First-principles data

GaAs (111)A (clean, 2x2 reconstruction), neutral Se atom on As's site, 1.66 nm² cell by r²SCAN+rVV10 → mean length of the Se atom's bonds to the host (in the second atomic layer (a threefold site)) 2.48 Å, ⟨d(Se–host)⟩, layer 4 2.56 Å, mean bond length ⟨d(Se–host)⟩ for Se at a site in the 6th atomic layer 2.54 Å